Simulation summary

the reaction TiH(NH2)Cl* → Ti(NH2)Cl* + H* on N/Ti-terminated TiN(100) / rev-vdW-DF2 (remark: this method puts whole depositions too far uphill) / reaction energy with each species adsorbed separately: 0.88 eV
hexagonal PtLi (space group P-6m2, #187), single-crystalline, specularity parameter p = 0, average over crystal orientations / r2SCAN + spin-orbit coupling + a Boltzmann size-effect model (remark: not checked against measurements; its bulk resistivity comes from a calculation that missed its lab check) / resistivity of a 5 nm wide square wire at 295 K: 46.5 μΩ-cm / resistivity of a 10 nm wide square wire at 295 K: 27.1 μΩ-cm / resistivity of a 20 nm wide square wire at 295 K: 17.3 μΩ-cm / resistivity of a 50 nm wide square wire at 295 K: 11.3 μΩ-cm
aqueous conversion of [Cu(H3SiO4)(H2O)5]⁺ (octahedral, doublet, ligand bound by 1 O, protonated at O ×3) to [Cu(H3SiO4)(H2O)3]⁺ (square planar, doublet, ligand bound by 1 O, protonated at O ×3), balanced by liquid water; ligand, in any protonation state: silicate / LC-ωPBE-D3(BJ)/SMD//B3LYP-D4 with no outer waters (remark: not checked against measurements) / standard free energy change ΔG° at 25 °C: -5.6 kJ mol⁻¹
vacant Si site on the Si-terminated (021) facet of ZrSi2 in the C49 structure, ideal, unreconstructed surface / PBEsol (remark: not checked against measurements; another, rearranged cut of this plane is lower; this ideal face wouldn't be stable in equilibrium) / effective formation energy (stoichiometric bulk reference, 300 °C): 0.51 eV
bare W(110), HfCl4 adsorbed on a full inhibitor layer of pentanenitrile (bound by BuCN → C5H8N* + ½ H2; 2.7 per nm²), less one molecule per cell,, 1.48 nm² cell / transition-state theory on rev-vdW-DF2//r2SCAN+rVV10 (remark: not checked against measurements; with estimated vibrations) / activation energy for molecular desorption from the Arrhenius equation at 250 °C: 2.09 eV / log10 k_des (k_des in s⁻¹) for desorption of the intact molecule at 150 °C: -6.6 / log10 k_des (k_des in s⁻¹) for desorption of the intact molecule at 250 °C: -1.8 / log10 k_des (k_des in s⁻¹) for desorption of the intact molecule at 350 °C: 1.4
reaction H2* → 2 H* on Ru(0001) precovered with 2.5 chd per nm², 1.59 nm² cell, chd: 1,3-cyclohexadiene / r2SCAN+rVV10//rev-vdW-DF2 (remark: the same calculation in rev-vdW-DF2 missed its lab check on clean surfaces' barriers; an adsorbed state may be short-lived) / forward barrier Ea,fwd, referenced to the adsorbed reactant: 0.00 eV
RP-phase Sr3Ti2O7 with 1 Zr_Ti per 2 f.u., stress-free, space group C2, the ideal Ruddlesden-Popper cell's axes a ≤ b, single domain at 0 K and fixed strain / PBEsol (remark: the same calculation in r2SCAN+rVV10 missed its lab check; a very soft mode makes the permittivity uncertain along one axis; functionals disagree over twofold along one direction; the cell is polar, so this may be a frozen ferroelectric's response; its symmetry isn't settled) / smallest principal component of the static permittivity tensor: 28.2 / median eigenvalue of the static permittivity tensor εs: 380 / lower bound on the highest principal static permittivity: 290
the reaction Al(N(CH3)2)* → Al* + N(CH3)2* on Al/Ir-terminated IrAl(110) / r2SCAN+rVV10//rev-vdW-DF2 (remark: the same calculation in rev-vdW-DF2 missed its lab check) / forward barrier Ea,fwd, referenced to the adsorbed reactant: 1.42 eV